Calculated properties

CaNb2F12 (space group C2, no. 5) | r2SCAN and r2SCAN+rVV10 (remark: signs depend on the cell's orientation) | electronic EO coefficient r61^el: -0.08 pm/V | electronic EO coefficient r22^el: 0.08 pm/V | electronic EO coefficient r12^el: -0.08 pm/V | electronic EO coefficient r41^el: 0.00 pm/V | electronic EO coefficient r52^el: 0.00 pm/V | electronic EO coefficient r32^el: 0.00 pm/V
NH4BAsO4F (space group Cc, no. 9) | r2SCAN and r2SCAN+rVV10 (remark: signs depend on the cell's orientation) | electronic EO coefficient r31^el: 0.49 pm/V | electronic EO coefficient r42^el: 0.50 pm/V | electronic EO coefficient r33^el: 0.18 pm/V | electronic EO coefficient r53^el: 0.48 pm/V | electronic EO coefficient r21^el: -0.78 pm/V | electronic EO coefficient r62^el: -0.79 pm/V